Calculated properties

Formula, System, Functional, Computed max. energy gap near EF [eV]
PtSSe, "Cl_Se in a sheet, substituted fraction x = 1/12", PBEsol, 1.244